Simulation summary

Compound	Symmetry	Theory	Remark	E_f [eV atom⁻¹]
Nb2V2GeSi	P4mm	PBEsol	-	-0.59
Cs2Cd2Cl3Br3	Pmm2	r2SCAN	-	-1.69
ZnBi2MnO6	R3	PBE+U	-	-1.71
Li4OS	P-43m	PBEsol+D3(BJ)	-	-1.41
ThZn2	P6/mmm	r2SCAN	-	-0.30
Mn2SbPb	P-6m2	PBEsol	doubtful: it includes the strain energy of another functional's geometry	0.25
Rb3TaO8	I-42m	r2SCAN	-	-1.60
Mo2CrN3	R-3c	PBE	doubtful: it includes the strain energy of another functional's geometry	-0.41
NbPI	P-6m2	r2SCAN	doubtful: it includes the strain energy of another functional's geometry	-0.22
FePdNiPt	P4/mmm	MACE-MPA-0 (machine-learned potential)	-	-0.11
Y2PdCdSn4	P4/mmm	PET-OMat-S (machine-learned potential)	-	-0.56
ScAl2N3	P3m1	LAK	-	-1.55
SnGeSi2Se8	Imm2	PBE	-	0.01
CaCd2ZnO4	Amm2	PW91	doubtful: it includes the strain energy of another functional's geometry	-1.55
Na2AgCuO4	Amm2	SevenNet-0 (machine-learned potential)	-	-0.84
PbTaO3	Pm-3m	r2SCAN	-	-2.28
HfNbO4	P21/c	PBEsol	doubtful: it includes the strain energy of another functional's geometry	-3.20
Sr2PtSeO6	I4/m	PBE	-	-1.50
AlBP2	P-6m2	r2SCAN	doubtful: it includes the strain energy of another functional's geometry	0.37
FeNiO2	Fd-3m	PBE	not the ground state	-0.59
HfSSe	P3m1	rSCAN	doubtful: it includes the strain energy of another functional's geometry	-1.68
Na2Zn2SiSe	P4mm	PBEsol	-	-0.33
Li4NbO4	I4/m	PBE	-	-2.14
lead zirconate	I4/m	PBE	-	-2.46
TiSn2S4Se2	P3m1	LDA	doubtful: it includes the strain energy of another functional's geometry	-0.72
Ba4BiSb	Cmmm	PBEsol	-	-0.83
Mn3NiCu2Al6	P2/m	PBEsol	doubtful: it includes the strain energy of another functional's geometry	-0.31
RbLiIBr	R3m	r2SCAN+D4	-	-1.79
AgNiCu2Al4	Pmmm	PBEsol	-	-0.26
HfIrSi2	Pmma	PET-OMat-S (machine-learned potential)	-	-0.55
Na3Au	Fm-3m	PET-OMat-S (machine-learned potential)	-	-0.19
La5Sn3	P63/mcm	SevenNet-l3i5 (machine-learned potential)	-	-0.71